DFT results

Formula	Space group	Case	Functional	Remark	Workfunction [eV]	experimental value
Mo₂CrVN₄	P3̄m1	(112̄0) surface, 5.6 Å slab	GGA-PBE	doubtful	4.02	-
Ti2BC	P21/m	(100) surface, 8.7 Å film	GGA-PBEsol	-	3.20	-
tin dioxide	-	indium replacing tin (InSn) in a sheet, 8.33% In substitution	PBE+D3(BJ)	-	8.46	-
C11b CuHf₂	-	(001) surface, 5.6 Å slab	GGA-PBE	-	3.80	-
AuLi₂P	P6₃/mmc	(0001) surface, 11.7 Å slab	r2SCAN+SOC	-	1.68	-
Si₃CGe₂	P3m1	(112̄0) surface, 5.5 Å slab	GGA-PBEsol	-	4.81	-
NbSiC₂	P6₃mc	(101̄0) surface, 5.5 Å slab	LDA	-	4.22	-
NiPdGeSi	P2₁/m	(001) surface, 18.0 Å slab	GGA-PBE	-	4.56	-
PtPdSTe	R3m	sheet, 3-layer	LDA	doubtful	5.79	-
TaNb	Cmmm	(010) surface, 13.9 Å film	optB88-vdW	-	5.01	-
titanium arsenide	P6₃/mmc	(112̄0) surface, 9.1 Å slab	GGA-PBE	-	4.23	-
Ni₂PdPtSi₂	P3m1	(112̄0) surface, 7.7 Å slab	r²SCAN	-	4.85	-
Ti2C	Fd-3m	(001) surface, 4.3 Å film	GGA-PBE	-	3.76	-
titanium	-	(10-10) film, ~13 Å thick, outermost Ti replaced by Ta	LDA	-	4.41	-
lanthanum	-	(0001) film, ~9 Å thick, outermost La replaced by Ca	rSCAN	-	2.99	-
Ni₄Fe	C2/m	(100) surface, 7.2 Å slab	GGA-PBE	-	4.76	Ni4Fe (Fm-3m): work function 5 eV